DFT results

When Pt₃PdGeSi₃ [Pm, monoclinic] (-1% uniaxial strain along [010]) is calculated with r²SCAN, the calculated band-gap energy is 0.00 eV.